## Hg2CmF7 (space group Aem2)
r²SCAN results
density: 9.41 g/cm³
energy above competing phases: 44 meV/atom
cohesive energy: 3.72 eV/atom

## LuOCl (space group P4/nmm, No. 129)
r2SCAN+rVV10 results
density: 7.89 g/cm³
energy above competing phases: 47 meV/atom
cohesive energy: 6.28 eV/atom

## HfTa3Te (space group P4/nmm, No. 129)
r2SCAN+rVV10 results
density: 13.53 g/cm³
energy above competing phases: 61 meV/atom
cohesive energy: 7.11 eV/atom
states at Fermi level: 0.77 per eV per atom

## Tl2Hg3Se4 (space group Pnna, No. 52)
r2SCAN+rVV10 results
density: 8.57 g/cm³
energy above competing phases: 24 meV/atom
cohesive energy: 2.28 eV/atom

## cubic perovskite SrCoO3 (space group Pm-3m, No. 221)
GGA-PBE results
density: 5.74 g/cm³
energy above competing phases: 112 meV/atom
cohesive energy: 4.89 eV/atom
states at Fermi level: 0.65 per eV per atom
observed: density 5.605 g/cm³ (perovskite, from unit-cell volume)

## KTcO2F (space group P4/mmm, No. 123)
r2SCAN+rVV10 results
density: 4.91 g/cm³
energy above competing phases: 165 meV/atom
cohesive energy: 4.88 eV/atom
states at Fermi level: 0.21 per eV per atom

## MgRh6As4 (space group P-6m2, No. 187)
r²SCAN results
density: 9.02 g/cm³
energy above competing phases: 139 meV/atom
cohesive energy: 4.62 eV/atom
states at Fermi level: 0.40 per eV per atom

## ordered LiGa0.5Al0.5O2 (space group C2/m, No. 12)
r²SCAN results
density: 4.31 g/cm³
energy above competing phases: 29 meV/atom
cohesive energy: 5.18 eV/atom

## AgAcSe2 (space group R-3m, No. 166)
r2SCAN+rVV10 results
density: 7.54 g/cm³
cohesive energy: 4.54 eV/atom

## SrSiI (space group P-3m1, No. 164)
optB86b-vdW results
density: 4.24 g/cm³
energy above competing phases: 99 meV/atom
states at Fermi level: 0.26 per eV per atom

## CsGa7 (space group R-3m, No. 166)
GGA-PBE results
density: 5.32 g/cm³
energy above competing phases: -36 meV/atom
cohesive energy: 2.50 eV/atom
states at Fermi level: 0.21 per eV per atom

## Yb2O3 (space group R-3c, No. 167)
r2SCAN+rVV10 results
density: 9.61 g/cm³
energy above competing phases: 64 meV/atom
cohesive energy: 6.08 eV/atom
observed: Yb2O3 (Ia-3): density 9170 kg/m³

## Mn2CoSn (space group F-43m)
r²SCAN results
density: 8.13 g/cm³
cohesive energy: 3.63 eV/atom
states at Fermi level: 0.40 per eV per atom

## Mg2Ga (space group P-62c, No. 190)
r²SCAN results
density: 3.33 g/cm³
energy above competing phases: -3 meV/atom
cohesive energy: 2.24 eV/atom
states at Fermi level: 0.31 per eV per atom
observed: density 3.25 g/cm³ (single crystal, X-ray density)

## AgAsS2 (space group C2/c, No. 15)
GGA-PBE results
density: 4.87 g/cm³
cohesive energy: 2.99 eV/atom
observed: AgAsS2 (smithite, C2/c): density 4.88 g/cm³ (directly measured on mineral)

## NaBeAs (space group P2_13, No. 198)
r²SCAN results
density: 3.10 g/cm³
energy above competing phases: 156 meV/atom
cohesive energy: 2.96 eV/atom
observed: NaBeAs (Ni2In type, P63/mmc): density 3.16 g/cm³ (directly measured density)

## Na2Cu7S8 (space group R-3m, No. 166)
r²SCAN results
density: 4.30 g/cm³
energy above competing phases: 12 meV/atom
cohesive energy: 3.59 eV/atom
states at Fermi level: 0.41 per eV per atom

## Rb2Pb2Se3 (space group C2/c, No. 15)
r2SCAN+rVV10 results
density: 5.29 g/cm³
energy above competing phases: 31 meV/atom
cohesive energy: 3.20 eV/atom

## Sr3BiFe4O12 (space group Pmm2, No. 25)
r2SCAN+U results
density: 6.30 g/cm³
energy above competing phases: 29 meV/atom
states at Fermi level: 0.11 per eV per atom

## La2ZrTiO6 (space group P21/c)
r²SCAN results
density: 6.32 g/cm³
energy above competing phases: 71 meV/atom
cohesive energy: 7.04 eV/atom

## NaGdW2O8 (space group I-4, No. 82)
r2SCAN+U results
density: 7.25 g/cm³

## SrAu2Ge2 (space group P4/nmm)
r²SCAN results
density: 9.68 g/cm³
cohesive energy: 3.79 eV/atom
states at Fermi level: 0.354 per eV per atom
observed: SrAu2Ge2 (ThCr2Si2 type, I4/mmm): density 9.89 g/cm³ (X-ray density, X-ray diffraction)

## NbMo2CoB3 (space group Cmcm, No. 63)
r²SCAN results
density: 8.50 g/cm³
energy above competing phases: 12 meV/atom
cohesive energy: 6.42 eV/atom
states at Fermi level: 0.45 per eV per atom

## KMnS2 (space group I-42d, No. 122)
r²SCAN results
density: 2.75 g/cm³
energy above competing phases: 76 meV/atom
cohesive energy: 3.60 eV/atom